DFT results

At the PBEsol with the coupling to phonons level, Na2PtH3 (space group P42/mmc) shows a Sommerfeld coefficient of 1.69 mJ/(mol K²).